Calculated properties

| Formula | Symmetry | Case | Method | Wavenumber below which modes carry 50% of the heat in a polycrystal with 100 nm grains [cm^-1] | Wavenumber below which modes carry 90% of the heat in a polycrystal with 100 nm grains [cm^-1] |
|---|---|---|---|---|---|
| CaNi2O3(O2) | Pmmn | at 300 K | r2SCAN+U | 97 | 263 |
| Ca5 Ir3 O12 | P-62m | evaluated at temperature T = 600 K | DFT-r2SCAN | 110 | 243 |
| Bi2 Ni1 O6 Pt1 | R3 | evaluated at temperature T = 600 K | r2SCAN+U | 47 | 127 |
| Cr2 I1 O4 P1 | P2_1/c | evaluated at temperature T = 300 K | r2SCAN+U | 116 | 291 |